Computed values

When a neutral Ni monovacancy (11-fold site) in Ni5 Ta2 (space group C2/c) (28-atom cell) is calculated with PBEsol, the electronic DOS in a window of about ±0.4 eV centered on the Fermi energy is 0.859 states/eV per atom.
We ran PBEsol on Ge4 Ni1 Pt3 Si4 (space group P4/mmm) and found that its electronic DOS in a window of about ±0.4 eV centered on the Fermi energy is 0.357 states/eV per atom and its mixing energy relative to NiSiGe and PtSiGe in the P4/mmm structure is 12.75 meV atom⁻¹.